At the DFT (PBEsol) level, an Y_Sc[0] center (site 2 of 2) in Al₂Sc₃YN₆ [C2/m] (36 atoms per supercell, pure elements as reference) shows a defect formation enthalpy ΔHf of 0.87 eV. At the DFT (LDA) level, an atomically thin sheet of ZnSnSSe [R3m] (N = 2 layers) (remark: doubtful) shows an electron affinity χ of 4.28 eV. According to SevenNet-0 (machine-learned potential), Sc2Cu2Sn [Cmmm] has a cell volume per atom of 18.4 Å³ per atom. According to r2SCAN+SOC, a Si_Ga center in GaIn₃NAs₃ [P1] (1/4 substitution) has an electronic density of states near the Fermi level (within about 0.4 eV) of 0.098 states/eV per atom.